First-principles data

beta-carborundum, C-site vacancy paired with Al on the Si site (VC–AlSi), 3C polytype, charge 0, spin 1/2, about Cs symmetry, nucleus: Si with 4 C at 1.88 to 1.90 Å, 3.04 Å from the atom with the most spin / DFT-HSE06 (remark: the isotropic part lacks core polarization) / ²⁹Si isotropic hyperfine coupling constant -18.0 MHz / silicon-29 dipolar hyperfine coupling constant (A∥ − A_iso)/2 -1.70 MHz
elemental silicon, substitutional Zn paired with substitutional Te (ZnSi–TeSi), charge +1, spin 1/2, about Cs symmetry, nucleus: Si with 4 Si at 2.36 to 2.37 Å, 2.36 Å from the atom with the most spin, mean of 2 alike / DD-PBE0 on HSE06 geometries (remark: probably depends on the cell's size; the isotropic part lacks core polarization) / ²⁹Si isotropic hyperfine coupling constant -2.75 MHz / silicon-29 dipolar hyperfine coupling constant (A∥ − A_iso)/2 -4.23 MHz
beta-Si3N4 (P63/m), Rh on Si's site, charge 0, spin 1/2, about Cs symmetry, nucleus: Si with 4 N at 1.71 to 1.72 Å, 3.11 Å from the atom with the most spin / DD-PBE0 on HSE06 geometries (remark: the isotropic part lacks core polarization) / ²⁹Si isotropic hyperfine coupling constant -10.1 MHz / silicon-29 dipolar hyperfine coupling constant (A∥ − A_iso)/2 -1.74 MHz